{"compound": "GeS2", "space_group": "I-42d", "system": "biaxially strained by +3% in the (001) plane", "observed": "unstrained GeS2 (phase not stated): band gap = 3.4 eV", "method": "WC", "computed VBM–CBM gap [eV]": 2.65}